DFT results

SnReS4 [C2/m], lattice parameters set to SnReSe4 values
functional: r²SCAN+rVV10
electronic DOS in a window of about ±0.2 eV centered on the Fermi energy: 0.381 states/eV per atom
spin polarization near E_F: 46.30 %
largest atomic spin magnetic moment: 1.909 μB

Pb2LiCuS2F2 [P-4m2], under biaxial strain of -3.6% in the (001) plane, other dimensions fixed
functional: DFT-HSE06
mean distance to the closest neighbouring atom: 2.423 Å
shortest bond length from F to its first coordination sphere: 2.477 Å
maximum first-shell F–neighbour separation r_max: 2.708 Å